According to HSE06, V_O near the a-Al<sub>2</sub>O<sub>3</sub>/a-InGaZn<sub>4</sub>O<sub>7</sub> interface (distance from interface 1 into the amorphous InGaZn<sub>4</sub>O<sub>7</sub>: 2.2 Å) (remark: one site in one model; a metastable level; the glass itself may hold the carrier; a lower structure may be missing; this method missed its lab check) has a Fermi level above the amorphous InGaZn<sub>4</sub>O<sub>7</sub> VBM at which charge states +2 and +1 have equal formation energy of 2.22 eV.